DFT results

Q: What does r2SCAN+rVV10 give for a free-standing (111) film of 5 cation layers cut from polar orthorhombic (Pca21) Hf0.5Zr0.5O2 (polar axis c, Hf and Zr in alternate planes, with 4 × (O added as a peroxide) on each face per 45 Å² cell) (remark: not checked against measurements; rough)?
A: The ΔE(S→T) is 3.7 eV.

Q: What does r2SCAN+rVV10 give for an isolated ZnO(0001) slab of 10 cation planes built from the P6_3mc wurtzite phase (bare) (remark: not checked against measurements; unsure, as the film's gap is nearly or fully closed in r2SCAN+rVV10; rough)?
A: The ΔE(S→T) is 2.2 eV.

Q: What does r2SCAN+rVV10 give for a free-standing fluorite-type CeO₂ (Fm-3m) nanosheet with (110) faces and 8 cation layers (with 2 × (O replaced by 2 F) on each face per 42 Å² cell) (remark: not checked against measurements; rough)?
A: The ΔE(S→T) is 2.3 eV.

Task: estimate the r2SCAN+rVV10 result for a free-standing (001) slab of tetragonal (P42/nmc) ZrO₂ with 5 cation layers (indexed on a 3.6 × 3.6 × 5.2 Å cell, bare) (remark: not checked against measurements; rough).
Answer: ΔE(S→T) 4.7 eV

Task: estimate the r2SCAN+rVV10 result for a substrate-free film with 6 layers of cations cut parallel to (001) from a theta-phase Al₂O₃ crystal (C2/m) (indexed on a 11.8 × 2.9 × 5.6 Å cell, 2×1 cell, with 1 × (O added as a peroxide) on each face per 34 Å² cell) (remark: not checked against measurements; rough).
Answer: ΔE(S→T) 3.7 eV

Task: estimate the r2SCAN+rVV10 result for a free-standing (01-11) film of 3 cation layers cut from hexagonal (P-3m1) La2O3 (indexed on a 3.9 × 3.9 × 6.1 Å cell, bare) (remark: not checked against measurements; rough).
Answer: ΔE(S→T) 4.2 eV

Task: estimate the r2SCAN+rVV10 result for a free-standing (111) slab of polar orthorhombic (Pca21) HfO₂ with 8 cation layers (polar axis c, bare) (remark: not checked against measurements; rough; far above the gap, so probably not the lowest triplet).
Answer: ΔE(S→T) 4.7 eV

Task: estimate the r2SCAN+rVV10 result for an isolated AlN(0001) slab of 2 cation planes built from the P6_3mc wurtzite phase (2×2 cell, with 1 × (N³⁻ added on the positive face and N³⁻ taken off on the negative face) per 33 Å² cell, faces named by its polarization as cut) (remark: not checked against measurements; unsure, as the film's gap is nearly or fully closed in r2SCAN+rVV10; the film left that phase as it relaxed, and what it became depends on the search; rough).
Answer: ΔE(S→T) 0.4 eV

Q: What does r2SCAN+rVV10 give for a free-standing (110) film of 8 cation layers cut from zinc blende (F-43m) GaN (indexed on a 4.5 × 4.5 × 4.5 Å cell, bare) (remark: not checked against measurements; rough)?
A: The ΔE(S→T) is 3.2 eV.